Calculated properties

Formula  Symmetry  Case  Functional  Remark  Energy of formation [eV]
Ti$_{3}$TaSi$_{3}$Ge  Pmm2, #25  neutral Ta antisite on the Ge site, 32-atom cell, from the pure elements  DFT-PBE  -  0.8
LaSbTe  P4/nmm  neutral Sb-on-Te antisite, 24-atom cell, from the pure elements  revTPSS  doubtful: it includes the strain energy of another functional's geometry  1.7
KLiTe  P4/nmm  neutral Te interstitial, under +1.5% of biaxial strain in the (001) plane, 24-atom cell, from the pure elements  AM05  doubtful: it includes the strain energy of another functional's geometry  1.6
MoWS$_{4}$  -  neutral vacancy on the Mo sublattice in a sheet, 36-atom cell, from the pure elements  DFT-PBE  -  6.8
Hf$_{2}$GeSiO$_{8}$  I$\bar{4}$, #82  neutral vacancy on the O sublattice (next to 1 Ge), 24-atom cell, from the pure elements  MACE-MPA-0 (machine-learned potential)  -  4.2
Al$_{5}$CoMoTi  P4/mmm, #123  neutral vacancy on the Ti sublattice, 32-atom cell, from the pure elements  DFT-PBE  -  2.2
AlIn$_{2}$N$_{3}$  P3m1, #156  neutral O interstitial, 24-atom cell, from the pure elements  DFT-PBE  doubtful: it includes the strain energy of another functional's geometry  0.0
ZrMnO$_{3}$  R$\bar{3}$, #148  neutral native Mn interstitial, 40-atom cell, from the pure elements  DFT-PBEsol  doubtful  4.2
Ge3N4  I-43d  neutral F interstitial, 28-atom cell, from the pure elements  DFT-PBE  doubtful: it includes the strain energy of another functional's geometry  1.5
Ge$_{5}$Si  Cm, #8  neutral Li interstitial, under +1.5% of biaxial strain in the (11-20) plane ({110} on the underlying cubic axes), 24-atom cell, Ge-rich  DFT-PBE  doubtful  0.0
MoTaC$_{2}$  P$\bar{6}$m2, #187  neutral Ta antisite on the Mo site, 36-atom cell, from the pure elements  DFT-r2SCAN  -  0.0
LaFe4P12  Im-3  neutral La-on-Fe antisite, 34-atom cell, from the pure elements  MACE-MPA-0 (machine-learned potential)  -  3.3
Zn$_{4}$MgO$_{5}$  R3m, #160  neutral vacancy on the O sublattice (site 1 of 5), 30-atom cell, from the pure elements  DFT-PBEsol  -  3.9
Ni$_{3}$PdSi$_{4}$  Pm, #6  neutral Si antisite on the Ni site (site 3 of 3), 32-atom cell, from the pure elements  SevenNet-0 (machine-learned potential)  -  1.4
Cu$_{3}$Se$_{2}$  Cm, #8  neutral O interstitial, 30-atom cell, Cu-rich  MACE-MPA-0 (machine-learned potential)  -  -0.2
TaPb$_{2}$AlO$_{6}$  Pmm2, #25  neutral vacancy on the O sublattice (site 4 of 5), 40-atom cell, from the pure elements  DFT-PBEsol  -  5.7
Bi2SbTe3  P3m1  neutral Sb vacancy (site 2 of 2), 36-atom cell, from the pure elements  PBE+D3(BJ)  -  1.8
Cd$_{3}$ZnS$_{4}$  Cm, #8  neutral Zn antisite on the Cd site (site 1 of 3), 32-atom cell, from the pure elements  DFT-r2SCAN  -  -0.3
Sb$_{4}$SeTe$_{5}$  P1, #1  neutral vacancy on the Te sublattice (site 4 of 5), 30-atom cell, from the pure elements  PBE+D3(BJ)  -  1.5
alpha-AgGaO2  R-3m  neutral Ga vacancy, 28-atom cell, from the pure elements  DFT-PBEsol  -  7.7
AlBN$_{2}$  P3m1, #156  neutral vacancy on the Al sublattice, under -1% of biaxial strain in the (0001) plane, 36-atom cell, from the pure elements  MACE-MPA-0 (machine-learned potential)  -  4.5
Pd$_{3}$P$_{2}$S$_{8}$  P$\bar{3}$m1, #164  neutral vacancy on the P sublattice, 26-atom cell, from the pure elements  DFT-PBE  doubtful: it includes the strain energy of another functional's geometry  2.4
KRbH$_{2}$  R$\bar{3}$m, #166  neutral K antisite on the Rb site, 28-atom cell, from the pure elements  PBE+D3  doubtful: it includes the strain energy of another functional's geometry  0.0
GeSnO$_{4}$  P2$_{1}$/c, #14  neutral Li interstitial, 36-atom cell, from the pure elements  DFT-PBE  -  -1.2